| Compound | Symmetry | System | Theory | Result |
|---|---|---|---|---|
| Co1 Ga1 Mn1 Pt1 (1 1 0) | #216 | 8.4 Å slab | DFT (r2SCAN) | work function φ 4.70 eV |
| Ga3AlP3Sb | P3m1 | Ni substituting for Ga (site 2 of 6), 1 in 18 | DFT-LDA | largest on-site spin moment 0.437 μB |